Computed values

## (001) Ni3Al4 surface (C2/m, #12), 13.6 Å thick
GGA-PBEsol results
mean nearest-neighbour distance: 2.383 Å
film thickness measured between the outermost atomic centers: 11.96 Å
shortest interatomic distance: 2.337 Å

## ordered Ga0.5Al0.5N, (110) slab, t_film ≈ 10 Å, surface ∥ parent {100}_cubic
HSE06@PBE results
calculated direct band gap: 2.545 eV

## Sn6As3I2Cl (C2/m, #12), neutral vacant I site (VI), 36-atom supercell, elemental reference states
GGA-PBE results
defect formation enthalpy ΔHf: 1.66 eV

## CaRh2O4 (Fd-3m, #227), F substitutional on O (FO), 12.5% F substitution
TASK results
total spin magnetic moment of the cell: 1 μ_B
largest atomic spin magnetic moment: 0.799 μ_B

## GaAl5N6 (Cm, #8), neutral Al self-interstitial (Al_i), 24-atom supercell, elemental reference states
PBE+D3(BJ) results
remark: doubtful: it includes the strain energy of another functional's geometry
defect formation enthalpy ΔHf: 6.80 eV

## HfSSe (P3m1, #156), atomically thin sheet, layer count 1
PBE+D3(BJ) results
cleavage energy: 0.41 J m⁻²

## YNi5 (P6/mmm, #191), Hf substitutional on Y (HfY), on 1 of 6 sublattice sites
GGA-PBEsol results
remark: doubtful
total spin magnetic moment of the cell: 6.334 μ_B

## BN (P-6m2, #187), atomically thin sheet, layer count 1
non-SCC DFTB+LJ (tight binding) results
average electron effective mass: 0.53 m0

## (010) ScVB2 surface (P2_1/m, #11), 7.6 Å thick
r2SCAN+rVV10 results
calculated band gap: 0.00 eV

## (001) ordered Hf0.5Ti0.5Si2 surface (C2/m, #12), 7.2 Å thick
PET-MAD-S 1.6 (machine-learned potential) results
surface energy γ: 1.88 J m⁻²

## ordered W0.75Mo0.25S2 (P-6m2, #187), Sb substitutional on S (SbS) (site 2 of 4), on 1 of 24 sublattice sites
rVV10 results
remark: doubtful
total spin magnetic moment of the cell: 0.235 μ_B
largest atomic spin magnetic moment: 0.029 μ_B

## (110) rock salt MgS surface (Fm-3m, #225), 7.3 Å thick
PBE+D3(BJ) results
electron affinity (EA): 3.77 eV